Q: What does UppASD on a fit to orders in HSE06 give for SrFe2O4 (space group P21) (couplings: orders-hse06, transition: Néel, kelvin: 300)?
A: The frequency of the highest magnons at 300 K is 26.3 THz, the width of the highest magnons' line at 300 K is 1.3 THz and the Néel temperature that the spin dynamics takes is 971 K.